With r²SCAN, we obtain for AgBSe2 in Cc (at 4 GPa) a volume of 19.9 Å3/atom. Calculations on trigonal GaB2NAs2 in P3m1, trigonal with HSE yield a calculated E_g of 0.86 eV. Calculations on tetragonal Nb-Fe compound Nb5Fe in P4/mmm, tetragonal ((001) in-plane biaxial strain of +1.6%, no out-of-plane cell relaxation) with HISS yield a calculated E_g of 0.00 eV. With MACE-MPA-0+D3(BJ) (machine-learned potential), we obtain for cubic Ba2SbAsO6 in Fm-3m, cubic a volume of 14.5 Å3/atom. With mBEEF, we obtain for hexagonal MoP (sheared by +0.75% between the [11-20] and [1-100] axes) a density of states N(E) averaged over approximately E_F ± 0.2 eV of 0.378 states/eV per atom, an avg. Fermi velocity v_F of 6.296 10⁵ m/s, a directionally averaged bare plasma frequency of 5.443 eV and a product of resistivity and electron mean free path, averaged over directions of 11.55 10⁻¹⁶ Ω m². With r²SCAN, we obtain for rhombohedral Co-Pt-Al compound CoPt3Al4 in R3, rhombohedral (at a pressure of 3 GPa) a lowest zone-center optical phonon frequency (negative if imaginary) of 100.8 1/cm. With SCAN, we obtain for anatase-type ZrO2 (at a pressure of 12 GPa) a calculated E_g of 4.56 eV. Experimentally, ZrO2 (phase not stated) at ambient pressure has a band gap of 5.7 eV (approximate). With HSE, we obtain for rhombohedral Mg-Hg-Ir-Cu compound MgHgIrCu3 in R3m, rhombohedral a calculated E_g of 0.00 eV. Calculations on rhombohedral cadmium lead oxide CdPbO3 in R-3, rhombohedral with PBE0 yield a calculated E_g of 1.79 eV. Calculations on hexagonal Au-Ag compound AuAg in P-6m2, hexagonal with PET-OMAD-S (machine-learned potential) yield a single-crystal elastic constant C44 of 33.87 GPa, a Poisson's ratio ν_H in the Hill approximation of 0.381, a longitudinal sound velocity v_l (polycrystalline) of 3.533 km/s, a S-wave velocity of the polycrystalline material of 1.550 km/s and a θ_D from the mean sound velocity of 203.6 K. Calculations on trigonal titanium niobium nitride Ti5NbN6 in P-3m1, trigonal with AM05 yield a density of states N(E) averaged over approximately E_F ± 0.4 eV of 0.428 states/eV per atom. With r²SCAN, we obtain for monoclinic cadmium mercury zinc selenide Cd3HgZn2Se6 in Cm, monoclinic a volume of 26.9 Å3/atom.